DFT results

At the r²SCAN+rVV10 level, the polar o-phase of ZrO<sub>2</sub> (space group Pca2_1) doped with Ta at 12.5% of cation sites and charge-balanced by vacancies on 3.12% of cation sites (no applied stress, Zr<sub>27</sub>Ta<sub>4</sub>O<sub>64</sub> quasirandom supercell (one configuration), homogeneous reversal via polar-spacer layer interchange) shows a mean travel of the anions relative to the cations of 0.569 Å and an effective charge of an anion over its travel of -1.96 e.

At the PBEsol ΔSCF on r²SCAN geometries level, C on O's site next to Ge on Zr's site in monoclinic ZrO2 [P21/c] (charge -2, on the O site with 4 Zr at 2.15 to 2.27 Å, atom: C with 1 Ge at 1.90 Å and 3 Zr at 2.24 to 2.31 Å, part of the defect) (remark: such values missed their lab check; less sure, as charge may have moved towards the hole) shows a core-level C 1s binding-energy shift (relative to interstitial C at charge +4) of -10.19 eV.

At the r²SCAN+rVV10 level, ZrCl4 adsorbed on fluorinated monoclinic HfO2(-111), with 18.3 F per nm² (coverage 0.76 per nm², intact) (remark: partly dissociated, with a bond stretched by over 18%; the surface is metastable, as it has a lower form) shows a shortest bond from adsorbate Zr to surface F of 2.17 Å, a shortest bond from adsorbate Cl to surface Hf of 2.53 Å and a largest change in Zr-Cl bond length on adsorption of 0.516 Å.

According to r²SCAN, ZnO (P63mc) with Nb on 2.08% of the Zn sites (8.8×10²⁰ cm⁻³) (periodic array of neutral dopants, at the undoped r2SCAN lattice, site symmetry m, no spin-orbit coupling) (remark: the same calculation in HSE06 missed its lab check; another form is close in energy, and other methods may prefer it) has a rise of the absorption edge (undoped host with as many electrons in rigid bands) of 1.648 eV, an optical effective mass (undoped host with as many electrons in rigid bands) of 0.523 m_e and a unscreened plasma energy (undoped host with as many electrons in rigid bands) of 2.16 eV.

At the RPBE level, N-doped Σ3 (112)[1-10] symmetric tilt grain boundary in bcc Mo (0.73 nm² per solute atom) (remark: the same calculation in r2SCAN missed its lab check) shows a segregation energy from an interstitial site in bulk Mo (negative if bound) (most stable site) of -1.34 eV.

At the PBEsol on r²SCAN+rVV10 geometries level, perovskite BaTiO3 with 5 Sn for Ti in 8 formula units (one quasi-random cell, stress-free, space group Amm2, pseudocubic axes a ≤ b ≤ c) (remark: not checked against measurements) shows a mean Born effective charge of Sn along a of 4.84 e, a mean Born effective charge of Sn along b of 4.60 e, a mean Born effective charge of Sn along c of 4.60 e, a mean Born effective charge of O along a of -2.66 e, a mean Born effective charge of O along b of -2.59 e and a mean Born effective charge of O along c of -2.59 e.

According to RPBE on r²SCAN+rVV10 geometries, a shorted FeCAP made of (001)-oriented Pca21 Hf<sub>0.5</sub>Zr<sub>0.5</sub>O<sub>2</sub> and Mo(110) electrodes (thickness: 8 cation planes, alloy: ordered, electrodes: bcc Mo strained to the film, model: abrupt, single-domain, P reference: cubic fluorite, top interface: 100% La on the outermost cation sites and 1/2 O removed per site, P direction: top to bottom) (remark: not checked against measurements) has a shift of the top interface's electron barrier from the stoichiometric interface's of 0.60 eV.

At the r²SCAN level, a Zn atom (bonded to 3 O and 1 H; to 4 O without the defect; 1.71 Å from the defect) at an O vacancy holding one H (charge +1; as H on metal; the missing O was bonded to 1 Ga and 3 Zn; nearest metals Zn at 1.8 Å, Zn at 1.9 Å, Zn at 2.6 Å, Ga at 3.0 Å and In at 3.4 Å) in amorphous InGaZnO4 (remark: not checked against measurements; a learned potential made the glass; without the cell's charged background, about 0.2 eV higher per unit of positive charge; with the core hole its sign may differ) shows an initial-state Zn 1s binding-energy shift (relative to its element's mean in the defect-free film) of 0.83 eV and an initial-state Zn 1s binding-energy shift (relative to the same atom without the defect) of 0.68 eV.

According to r²SCAN + Landauer transport, the asymmetric 35.4° grain boundary (1 -4 1)/(-11 -4 5) (Σ27) in CsCl-type IrAl (remark: this method missed its lab check on pure metals' clean boundaries; may not be converged) has a specific resistance of 8.13 fΩ m², a mean electron reflection probability (incident from the (1 -4 1) grain) of 71.7 %, a mean electron reflection probability (incident from the (-11 -4 5) grain) of 71.8 % and a Landauer conductance per area of 0.08825 ×10¹⁵ S/m².

According to scalar-relativistic CCSD(T), an isolated pair of neutral Ca and Hg atoms (lowest electronic state found, classical scattering by the repulsive part of the potential, by centre-of-mass energy) (remark: not checked against measurements) has a momentum-transfer cross section (at 100 eV) of 4.72 Å².

At the transition-state theory on optB88-vdW//r²SCAN+rVV10 level, bis(ethylcyclopentadienyl)ruthenium adsorbed on a full inhibitor layer of (diethylamino)trimethylsilane (bound by SiMe3(NEt2) + H* → SiC3H9* + C4H11N; 0.7 per nm²) on methylated amorphous SiO2 (a model of SiOCH), with 2.8 Si-CH3 and 1.4 OH per nm² (1.45 nm² cell) (remark: not checked against measurements; one patch of a glass that a learned potential made; the slab may have a lower form; with estimated vibrations) shows a Arrhenius activation energy of molecular desorption (250 °C) of 0.97 eV, a log10 of the rate constant of molecular desorption in s⁻¹ (150 °C) of 6.6, a log10 of the rate constant of molecular desorption in s⁻¹ (250 °C) of 8.9 and a log10 of the rate constant of molecular desorption in s⁻¹ (350 °C) of 10.4.

At the transition-state theory on HSE06-D3(BJ)//r²SCAN+rVV10 level, the reaction [C11H19O2]* + Ru(tmm)(CO)3 → [C11H19O2]Ru(tmm)(CO)2* + CO (Ru(tmm)(CO)3 = tricarbonyl(trimethylenemethane)ruthenium) at a full inhibitor layer of 2,2,6,6-tetramethyl-3,5-heptanedione (enol) (bound by Hthd + NH2* → C11H19O2* + NH3; 1.7 per nm²), less one molecule per cell, on amorphous Si3N4 with 4.3 NH2 and 4.3 NH per nm² (1.16 nm² cell, gas at 10 Pa) (remark: not checked against measurements; an unconfirmed saddle; its edge-sharing tetrahedra may be unusually reactive; one patch of a glass that a learned potential made; the reference layer relaxed to a lower form; the slab has a lower form; with estimated vibrations) shows a log10 of the rate constant of the reaction from the adsorbed state in s⁻¹ (250 °C) of -8.6.

According to optB88-vdW//rev-vdW-DF2, SiFCH<sub>3</sub>* dissociation into CH<sub>3</sub>* and SiF* on W(110) (remark: the same calculation in rev-vdW-DF2 missed its lab check) has an activation barrier from the adsorbed reactant of 0.38 eV.

At the RPBE//rev-vdW-DF2 level, the reaction CH3C(CH2)CHC(CH2)(CH3)O* → CH3C(CH)CH2* + CH3C(CH2)O* on Ru(10-15) (remark: not checked against measurements) shows a reaction energy (each species adsorbed separately) of -0.92 eV.

At the scalar-relativistic Hartree-Fock level, an isolated pair of neutral O and Nb atoms (lowest electronic state found, classical scattering by the repulsive part of the potential, by centre-of-mass energy) (remark: not checked against measurements) shows a momentum-transfer cross section (at 100 eV) of 2.53 Å², a momentum-transfer cross section (at 300 eV) of 1.59 Å², a momentum-transfer cross section (at 1000 eV) of 0.796 Å² and a momentum-transfer cross section (at 3000 eV) of 0.356 Å².

At the HSE06 on r²SCAN+rVV10 geometries level, a rocksalt SrO/BaO (111) superlattice (alternating layers 2 and 1 cation planes thick, mechanically free) (remark: not checked against measurements) shows an energy relative to 0.667 rock-salt SrO + 0.333 rock-salt BaO of 41.4 meV per formula unit.

According to DLPNO-CCSD(T)/CBS//B3LYP-D4 plus ωB97M-V/SMD solvation, OH⁻-induced Si–Si cleavage of Si(OH)<sub>3</sub>-SiH<sub>3</sub> in water (cluster model for Si) (1 further explicit water, etchant at 1 mol/L, associative path) (remark: this method missed its lab check; with so few waters the separated reactants lie too high, so the etchant seems too reactive) has a Gibbs energy of the reactant complex relative to the separated reactants (25 °C) of -31.8 kJ/mol, a Gibbs energy of the first transition state relative to the separated reactants (Si-O forms and H transfer, 25 °C) of 19.5 kJ/mol, a Gibbs energy of the first intermediate relative to the separated reactants (adduct, 25 °C) of -16.7 kJ/mol, a Gibbs energy of the second transition state relative to the separated reactants (Si-Si breaks, 25 °C) of -11.2 kJ/mol, a Gibbs energy of the second intermediate relative to the separated reactants (with the bond broken and a new group on the center, 25 °C) of -49.5 kJ/mol and a Gibbs energy of the third transition state relative to the separated reactants (H transfer, 25 °C) of -33.9 kJ/mol.

According to r²SCAN+rVV10//rev-vdW-DF2, N(ads) on NiSi(111), Ni/Si-terminated (remark: the same calculation in rev-vdW-DF2 missed its lab check) has a formation energy (against NH3(g) and H2(g)) of 0.15 eV.

At the r²SCAN level, an Ir atom occupying an Ta site in amorphous Ta<sub>36</sub>Si<sub>14</sub>N<sub>50</sub> (sample mean, one value per site) (remark: not checked against measurements; a learned potential made the glass; some hops differ from the host atom's; only 1 site gave a value; sites were chosen for an easy hop of the host's atom) shows a binding energy to a neighbouring Ta vacancy (positive if they attract) of 0.07 eV.

At the ωB97M-V//ωB97X-D3(BJ) level, the gas-phase dissociative electron attachment e⁻ + TaHCl4 → TaCl4 + H⁻ (remark: not checked against measurements) shows a thermochemical threshold energy at 0 K of 1.63 eV.

According to optB88-vdW//rev-vdW-DF2, the loss of one H atom from adsorbed CH<sub>3</sub>CH(CH<sub>3</sub>)NC(CH<sub>3</sub>)O to the Cu(111) surface, leaving CH<sub>3</sub>C(CH<sub>3</sub>)NC(CH<sub>3</sub>)O* and H* (remark: not checked against measurements) has a reaction energy (each species adsorbed separately) of 0.94 eV.

According to r²SCAN on HSE06 geometries, the tin-nitrogen pair (Sn<sub>Si</sub>–N<sub>Si</sub>) in Si (charge 0, spin 1/2, about C3v symmetry, nucleus: Sn with 3 Si at 2.54 Å and 1 N at 2.84 Å, part of the defect and with the most spin) has a net spin on the atom (in its Voronoi cell) of 0.342 electrons.

At the HSE06 level, zinc- and silicon-codoped wurtzite AlN, with 25% and 25% of cation sites occupied, respectively (0 GPa, Al<sub>24</sub>Zn<sub>12</sub>Si<sub>12</sub>N<sub>48</sub> quasirandom supercell, single configuration) (remark: not checked against measurements) shows a lattice constant a of 3.101 Å and a lattice constant c of 5.003 Å.

According to r²SCAN ΔSCF on r²SCAN+rVV10 geometries, an O atom (bonded to C, and to Al of the surface; accepting an H bond from O) of intact adsorbed acetylacetone (enol) on a-Al<sub>2</sub>O<sub>3</sub> functionalized with OH at 7.2 groups/nm² (adsorbate coverage of 0.90 per nm²) (remark: not checked against measurements; one small patch, and a learned potential made the glass; the surface is metastable, as it has a lower form) has a core-level O 1s binding-energy shift (relative to O bonded to C in gaseous Hacac) of 0.74 eV, an initial-state part of the O 1s shift (relative to O bonded to C in gaseous Hacac) of 1.58 eV and a final-state (screening) part of the O 1s shift (relative to O bonded to C in gaseous Hacac) of -0.84 eV.